Computed values

- C vacancy near the interface of nitrided SiO2 on the polar faces of 4H-SiC, 0.8 Å into the 4H-SiC from interface 2, the C face, (000-1), of 4H-SiC against nitrided SiO2, at a site bonded to 1 O + 3 Si: HSE06 hybrid DFT (remark: one site in one model; the defect moves or rebonds away from this site; this method missed its lab check) transition level above valence band of 4H-SiC (+2/0) 0.86 eV, transition level below conduction band of 4H-SiC (+2/0) 2.28 eV, transition level above valence band of amorphous SiO2 (+2/0) 3.13 eV, transition level below conduction band of amorphous SiO2 (+2/0) 4.34 eV